Calculated properties

bare Rh(111), surface Rh atom (bonded to H and 9 Rh; level with the adsorbate-free surface's top heavy atom; one of 2 alike) beside the adsorbed product of the step NH2* → NH* + H* (earlier: NH2 is adsorbed alone), coverage 1.01 per nm²; r2SCAN+rVV10 (remark: the product may have lower forms); bond length Rh-H 1.86 Å; shortest bond length Rh-Rh 2.66 Å; longest bond length Rh-Rh 2.71 Å